{"compound": "AlB2-type NbB2", "space_group": "P6/mmm", "system": "+2.4% biaxial strain in the (10-10) plane", "method": "MACE-MPA-0 (machine-learned potential)", "strain energy [meV per atom]": 19.16, "mean in-plane stress σ∥ (positive = tensile) [GPa]": 13.13}
{"compound": "orthorhombic intermetallic NiPt", "space_group": "Amm2", "system": "+0.5% uniaxial strain along [001]", "method": "CHGNet 0.3.0 (machine-learned potential)", "strain energy [meV per atom]": 0.097, "uniaxial normal stress (compression negative) [GPa]": 0.469}
{"compound": "WZ gallium monoarsenide", "system": "+3% biaxial strain in the (11-20) plane", "method": "GFN1-xTB (tight binding)", "strain energy [meV per atom]": 14.90, "mean in-plane stress σ∥ (positive = tensile) [GPa]": 3.208}
{"compound": "orthorhombic potassium metaaluminate", "system": "+1.6% biaxial strain in the (001) plane", "method": "r2SCAN+rVV10", "strain energy [meV per atom]": 2.327, "mean in-plane stress σ∥ (positive = tensile) [GPa]": 1.647}
{"compound": "Nb3MoRu2", "space_group": "P4/mmm", "system": "+1.5% uniaxial strain along [001]", "method": "r2SCAN", "strain energy [meV per atom]": 3.020, "uniaxial normal stress (compression negative) [GPa]": 4.347}
{"compound": "monoclinic GaMgN3Si", "space_group": "Cc", "system": "+2% biaxial strain in the (001) plane, other dimensions held", "method": "SevenNet-l3i5 (machine-learned potential)", "strain energy [meV per atom]": 11.36, "mean in-plane stress σ∥ (positive = tensile) [GPa]": 7.800}
{"compound": "cristobalite-type germanium(IV) oxide", "space_group": "P41212", "system": "+2% uniaxial strain along [100], other dimensions held", "method": "r2SCAN", "strain energy [meV per atom]": 0.427, "uniaxial normal stress (compression negative) [GPa]": 0.990}
{"compound": "Ga8Te3Se5", "space_group": "P3m1", "system": "+4.5% biaxial strain in the (0001) plane", "method": "r2SCAN+D3(BJ)", "strain energy [meV per atom]": 33.11, "mean in-plane stress σ∥ (positive = tensile) [GPa]": 4.128}
{"compound": "tetragonal intermetallic La5Ag4Cd", "space_group": "P4/mmm", "system": "+1% biaxial strain in the (001) plane", "method": "PBEsol", "remark": "doubtful", "strain energy [meV per atom]": 0.394}
{"compound": "hexagonal intermetallic Hf5Ga3", "space_group": "P63/mcm", "system": "+0.8% biaxial strain in the (0001) plane", "method": "SevenNet-0 (machine-learned potential)", "strain energy [meV per atom]": 1.129, "mean in-plane stress σ∥ (positive = tensile) [GPa]": 1.055}
{"compound": "skippenite (Bi2Se2Te)", "space_group": "R-3m", "system": "+4.5% biaxial strain in the (11-20) plane, other dimensions held", "method": "GFN1-xTB (tight binding)", "strain energy [meV per atom]": 19.12, "mean in-plane stress σ∥ (positive = tensile) [GPa]": 1.942}
{"compound": "Ni3CuAl2", "space_group": "P3m1", "system": "+2.4% biaxial strain in the (11-20) plane, other dimensions held", "method": "MACE-MPA-0 (machine-learned potential)", "strain energy [meV per atom]": 13.94, "mean in-plane stress σ∥ (positive = tensile) [GPa]": 7.157}
{"compound": "Nb3Ru", "space_group": "Pm-3n", "system": "-0.5% uniaxial strain along [111]", "method": "PET-OMAD-S (machine-learned potential)", "strain energy [meV per atom]": 0.196, "uniaxial normal stress (compression negative) [GPa]": -0.774}
{"compound": "In3Ga4SbAs6", "space_group": "Cm", "system": "+2% biaxial strain in the (001) plane, other dimensions held", "method": "PBEsol", "strain energy [meV per atom]": 8.533, "mean in-plane stress σ∥ (positive = tensile) [GPa]": 2.676}
{"compound": "monoclinic Ag2HgSSnTe3", "space_group": "Cm", "system": "+1.6% biaxial strain in the (010) plane, other dimensions held", "method": "PBEsol", "strain energy [meV per atom]": 4.612, "mean in-plane stress σ∥ (positive = tensile) [GPa]": 1.499}
{"compound": "In2Ga3AlAs6", "space_group": "C222", "system": "+1.5% biaxial strain in the (001) plane", "method": "r2SCAN", "strain energy [meV per atom]": 3.415, "mean in-plane stress σ∥ (positive = tensile) [GPa]": 1.493}
{"compound": "cubic zinc niobium fluoride (ZnNbF6)", "space_group": "Fm-3m", "system": "-1.5% biaxial strain in the (001) plane", "method": "vdW-DF-C09", "strain energy [meV per atom]": 6.165, "mean in-plane stress σ∥ (positive = tensile) [GPa]": -4.274}
{"compound": "triclinic CGe4SiSn4", "space_group": "P1", "system": "+1% biaxial strain in the (001) plane", "method": "r2SCAN", "strain energy [meV per atom]": 1.756, "mean in-plane stress σ∥ (positive = tensile) [GPa]": 1.294}
{"compound": "Nb2Se3", "space_group": "P21/m", "system": "+4.5% shear strain between [001] and [010]", "method": "PET-OMAD-S (machine-learned potential)", "strain energy [meV per atom]": 4.595, "σ_shear [GPa]": 1.730}
{"compound": "rhombohedral intermetallic Co3CuAl3", "space_group": "R3m", "system": "+3% uniaxial strain along [0001]", "method": "r2SCAN", "remark": "doubtful", "strain energy [meV per atom]": 7.422, "uniaxial normal stress (compression negative) [GPa]": 6.323}
{"compound": "orthorhombic indium telluride (In2Te)", "space_group": "Fmm2", "system": "+1.8% shear strain between [100] and [010]", "method": "PET-MAD-S 1.6 (machine-learned potential)", "strain energy [meV per atom]": 0.712, "σ_shear [GPa]": 0.401}
{"compound": "tetragonal manganese aluminum", "space_group": "P4/mmm", "system": "+1.5% uniaxial strain along [110]", "method": "PET-OMat-S (machine-learned potential)", "strain energy [meV per atom]": 1.420, "uniaxial normal stress (compression negative) [GPa]": 2.071}
{"compound": "Sc6BC", "space_group": "P2/m", "system": "+1.6% biaxial strain in the (001) plane, other dimensions held", "method": "PET-MAD-S 1.6 (machine-learned potential)", "strain energy [meV per atom]": 5.147, "mean in-plane stress σ∥ (positive = tensile) [GPa]": 2.429}
{"compound": "monoclinic ordered LiBa0.5Sr0.25Ca0.25P", "space_group": "C2/m", "system": "+1.5% uniaxial strain along [100]", "method": "PET-OMat-S (machine-learned potential)", "strain energy [meV per atom]": 0.831, "uniaxial normal stress (compression negative) [GPa]": 0.764}
{"compound": "rhombohedral Co2ILiO6", "space_group": "R3", "system": "+1.5% biaxial strain in the (10-10) plane", "method": "r2SCAN", "strain energy [meV per atom]": 2.923, "mean in-plane stress σ∥ (positive = tensile) [GPa]": 3.468}
{"compound": "orthorhombic CoMnSi", "space_group": "Pnma", "system": "+1% biaxial strain in the (001) plane", "method": "PET-OMat-S (machine-learned potential)", "strain energy [meV per atom]": 1.901, "mean in-plane stress σ∥ (positive = tensile) [GPa]": 2.568}
{"compound": "tetragonal intermetallic Ta4Rh", "space_group": "I4/m", "system": "+3% biaxial strain in the (001) plane, other dimensions held", "method": "PET-MAD-S 1.6 (machine-learned potential)", "strain energy [meV per atom]": 36.01, "mean in-plane stress σ∥ (positive = tensile) [GPa]": 10.71}
{"compound": "cubic intermetallic TaMo15", "space_group": "Pm-3m", "system": "+1.5% biaxial strain in the (001) plane", "method": "HSE06", "remark": "doubtful", "strain energy [meV per atom]": 12.22}
{"compound": "tetragonal intermetallic Ni3In4Sn", "space_group": "P4mm", "system": "+2.25% uniaxial strain along [110], other dimensions held", "method": "SevenNet-0 (machine-learned potential)", "strain energy [meV per atom]": 2.670, "uniaxial normal stress (compression negative) [GPa]": 1.942}
{"compound": "tetragonal intermetallic MnFe4Pd2Ni", "space_group": "P4/mmm", "system": "-1.2% uniaxial strain along [100]", "method": "PET-OMat-S (machine-learned potential)", "strain energy [meV per atom]": 1.715, "uniaxial normal stress (compression negative) [GPa]": -3.744}
{"compound": "tetragonal As2Ga3N", "space_group": "I-4m2", "system": "+1.6% biaxial strain in the (001) plane, other dimensions held", "method": "r2SCAN", "strain energy [meV per atom]": 6.357, "mean in-plane stress σ∥ (positive = tensile) [GPa]": 3.323}
{"compound": "triclinic CF5NS2", "space_group": "P-1", "system": "-1% biaxial strain in the (100) plane", "method": "rev-vdW-DF2", "strain energy [meV per atom]": 0.213, "mean in-plane stress σ∥ (positive = tensile) [GPa]": -0.164}